When Pt in an interstitial position in MgSe₈Zn₇ (space group F4̄3m, No. 216) (alloy with an ordered atomic arrangement) is calculated with DD-RSH-CAM, the nearest-neighbour Pt–Se distance, charge state +2 is 2.56 Å, the nearest-neighbour Pt–Se distance, charge state +1 is 2.36 Å and the nearest-neighbour Pt–Zn distance, charge state 0 is 2.37 Å.